We ran HISS on Zn6S5Te (space group C2) and found that its calculated band gap is 3.16 eV.
When Zn2InAl2 (space group I4/mmm) is calculated with BEEF-vdW, the calculated band gap is 0.00 eV.